With DFT (PBEsol), we obtain for the (10-10) facet of trigonal ZrNbMn4 in P-3m1, #164 (film 12.5 angstroms in thickness) (remark: doubtful) an electronic DOS in a window of about ±0.2 eV centered on the Fermi energy of 1.285 states/eV per atom, a spin polarization near the Fermi level of 0.52 % and a maximum site-projected spin moment of 2.984 μ_B.